Calculated properties

initially clean GaAs(110) after adsorption of 5.9 H atoms per nm², removal of one surface atom as GaH(g), 1.35 nm^2 surface supercell / rev-vdW-DF2//r2SCAN+rVV10 (remark: not checked against measurements; an upper bound) / removal energy (at the easiest site found, with any ligands taken from the surface) 3.05 eV
RhAl (#221), La diffusion by exchange with a vacancy, substitutional on the Rh site, paired with V_Rh / DFT-r2SCAN / Bader charge of La (at the transition state) 1.11 e / magnetic moment of La (at the transition state) 0 μB / relaxation volume (at the transition state) 24.3 Å³ / shortest La-Rh distance (at the transition state) 2.34 Å / shortest La-Al distance (at the transition state) 2.96 Å
diamond-cubic Ge (Fd-3m), interstitial Co, charge +1, 2 unpaired electrons, no free-carrier scattering, 1e20 defects/cm³ / r2SCAN + T-matrix and Boltzmann transport (remark: this method missed its lab check on dopants that give free carriers; leaves out scattering by the defect's spin or reorientation) / mean phonon-defect scattering rate (0.5 THz) 0.010 ns⁻¹ / mean phonon-defect scattering rate (1 THz) 0.23 ns⁻¹ / mean phonon-defect scattering rate (1.5 THz) 2.2 ns⁻¹ / mean phonon-defect scattering rate (2 THz) 20 ns⁻¹ / mean phonon-defect scattering rate (3 THz) 31 ns⁻¹ / mean phonon-defect scattering rate (4 THz) 28 ns⁻¹
wurtzite CdSe, Fe in an interstitial position / DFT-HSE06 (remark: a lower state may be missing; spin-orbit coupling matters here, and is left out; less sure for a partly filled d or f shell; this method missed its lab check) / transition level above valence band (+2/+1) 1.20 eV / transition level below conduction band (+2/+1) 0.38 eV